Computed values

Formula  Symmetry  Method  Result
Sr₄MgFe₃O₁₂  Im3̄m, cubic  r²SCAN+U  elastic constant C11 250 GPa; elastic constant C12 86.9 GPa; elastic constant C44 97.8 GPa
Ca₂P  I4/mmm, tetragonal  r²SCAN+rVV10  DOS at E_F 0.25 per eV per atom
C₂₆H₃₀N₁₂O₈  P1̄, triclinic  r²SCAN+rVV10 shifted to the HSE06 gap  RI at 589 nm (vibration direction 38° from b) 1.49; principal refractive index at 589 nm (axis inclined 37° to c) 1.85; 589 nm refractive index along an indicatrix axis inclined at 47° to a 1.91
YPd₆In₅  Cmmm, orthorhombic  DFT-r2SCAN  n(Y 4d) per atom summed over filled states 2.0; mean energy of the filled yttrium 4d states measured from the Fermi level -3.08 eV; n(Pd 4d) per atom summed over filled states 9.4; mean energy of the filled palladium 4d states measured from the Fermi level -3.33 eV; n(In 5s) per atom summed over filled states 1.0; mean energy of the filled indium 5s states measured from the Fermi level -6.56 eV
VMoCr₂  P4/mmm, tetragonal  DFT-r2SCAN  interband imaginary permittivity ε″ at 3 eV 29; interband imaginary permittivity ε″ at 5 eV 13
RbLiPuBr₅  C2/c, monoclinic  r²SCAN+rVV10  magnetic moment on the plutonium atom 4.80 Bohr magnetons
Ca2PbUO6  R3  r²SCAN + SOC  valence-band spin splitting 96 meV; valence-band spin-splitting strength α_v 0.34 eV Å; spin splitting Δ_CB 66 meV
Pd₄Cu₂Au₃  C2/m, monoclinic  DFT-r2SCAN  N(E_F) with SOC 0.40 per eV per atom
Cs₂Pu₃O₈(TeO₃)₂  P1̄, triclinic  r²SCAN+U  n(Te 5s) per atom summed over filled states 1.3; Te 5s-band center vs. VBM (occupied states) -8.33 eV; n(Te 5p) per atom summed over filled states 1.9; Te 5p-band center vs. VBM (occupied states) -4.17 eV; n(O 2p) per atom summed over filled states 4.6; O 2p-band center vs. VBM (occupied states) -2.72 eV
Fe2CuAl  I4/mmm  DFT-HSE06  calculated E_gap 0.00 eV
C₁₂H₃₂Br₂CuO₁₀  P1̄, triclinic  r²SCAN+rVV10  H–O nearest-neighbor distance 0.97 Å; H–C nearest-neighbor distance 1.10 Å; C–O nearest-neighbor distance 1.42 Å; Cu–O nearest-neighbor distance 1.92 Å; Cu–Br nearest-neighbor distance 2.39 Å
Sc₃Zr  Pmmn, orthorhombic  DFT-r2SCAN  elastic constant C44 34.1 GPa; elastic constant C55 36.9 GPa; elastic constant C66 34.7 GPa
TiVGeC  P3̄m1, trigonal  DFT-r2SCAN  elastic constant C11 317 GPa; elastic constant C12 105 GPa; elastic constant C13 118 GPa; elastic constant C33 333 GPa; elastic constant C44 151 GPa; elastic constant C14 -4.3 GPa
Ca2CuAg  Amm2  DFT-r2SCAN  mean atoms-in-molecules (AIM) charge on Ca 1.33 e; mean atoms-in-molecules (AIM) charge on Cu -1.22 e; mean atoms-in-molecules (AIM) charge on Ag -1.43 e
Ta₄AlC₂  Cmcm, orthorhombic  DFT-r2SCAN  reflectance at 450 nm 47 %; reflectance at 550 nm 52 %; reflectance at 633 nm 53 %; reflectance at 650 nm 53 %
Nb₄PtC₂  Cmcm, orthorhombic  DFT-r2SCAN  enthalpy of formation -0.64 eV/atom
Ba₅SiO₄Br₆  C2/c, monoclinic  r²SCAN + SOC  valence-band spin splitting 0.00 meV; valence-band spin-splitting strength α_v 0.00 eV Å; spin splitting Δ_CB 0.00 meV; conduction-band spin-splitting constant α 0.00 eV Å
CsNaSr₂Cl₆  R3, rhombohedral  DFT-HSE06  calculated smallest valence-to-conduction band separation at the same k-point 6.47 eV; calculated energy gap including spin-orbit interaction 6.41 eV
Cs₃TlNp₂Se₆  C2/m, monoclinic  r²SCAN+rVV10  main component V_zz of the EFG tensor at Tl 12.8 ×10²¹ V/m²; EFG asymmetry parameter η at the Tl site 0.35
Sc3Pd2Ag3  P-62m  DFT-r2SCAN  main component V_zz of the EFG tensor at Sc 2.43 ×10²¹ V/m²; EFG asymmetry parameter η at the Sc site 0.28; Sc NQCC (absolute value) 12.9 MHz; highest-frequency Sc NQR line 2.74 MHz; main component V_zz of the EFG tensor at Pd 9.83 ×10²¹ V/m²; EFG asymmetry parameter η at the Pd site 0.00
ZnZr₄S₈  R3̄m, rhombohedral  DFT-r2SCAN  volume-normalised absorption cross-section of a small spherical particle in water over 400–700 nm 9.1 μm²/μm³; volume-normalised absorption cross-section of a small spherical particle in water over 700–1350 nm 10 μm²/μm³
VP₄O₁₂  P2₁, monoclinic  r²SCAN+U  energy above the hull (EAH) 20 meV per atom; density 2.47 g/cc
Ra2CuScO4  P4/mmm  DFT-r2SCAN  main component V_zz of the EFG tensor at Ra 36.2 ×10²¹ V/m²; EFG asymmetry parameter η at the Ra site 0.00; main component V_zz of the EFG tensor at Cu -10.6 ×10²¹ V/m²; EFG asymmetry parameter η at the Cu site 0.00; Cu NQCC (absolute value) 56.6 MHz; highest-frequency Cu NQR line 28.3 MHz
BiIBr4  C2/c  r²SCAN+rVV10  average volume per atom 38.9 Å3/atom
Ba₂₁Ge₂O₅  Fd3̄m, cubic  DFT-r2SCAN  normalized volume derivative of the magnetic moment, (V/M)(dM/dV) 0.09; B 17.0 GPa
HfMoCr₄  F4̄3m, cubic  DFT-r2SCAN  N(E_F) with SOC 0.88 per eV per atom
La2ScPt4Ge3  P-4m2  DFT-r2SCAN  N(E_F) with SOC 0.71 per eV per atom
YScPtAg  P4mm  DFT-r2SCAN  free-carrier plasma frequency 5.44 eV; √⟨v_F²⟩ 5.50 ×10⁵ m/s; λ × ρ_0 9.66 ×10⁻¹⁶ Ω m²; min. plasma freq. 5.08 eV; ω_p,max 5.62 eV; ρλ product along the best axis 9.24 ×10⁻¹⁶ Ω m²
Mg₅Au₆Ga  Immm, orthorhombic  DFT-r2SCAN  n(Au 5d) per atom summed over filled states 9.8; mean energy of the filled gold 5d states measured from the Fermi level -5.16 eV; n(Ga 4s) per atom summed over filled states 1.5; mean energy of the filled gallium 4s states measured from the Fermi level -6.64 eV; n(Ga 4p) per atom summed over filled states 2.9; mean energy of the filled gallium 4p states measured from the Fermi level -4.06 eV
Cu₂AuZn₅  Fmmm, orthorhombic  DFT-r2SCAN  enthalpy of formation -0.11 eV/atom
BaLaNiSe₃  Cmcm, orthorhombic  r²SCAN+rVV10 shifted to the HSE06 gap  refractive index along the a axis at 589 nm 2.77; refractive index for 589 nm light polarised parallel to the b-axis 2.18; index of refraction along c at a wavelength of 589 nm 2.16
SrPuO4  C2/m  DFT-r2SCAN  spontaneous magnetization 0.29 T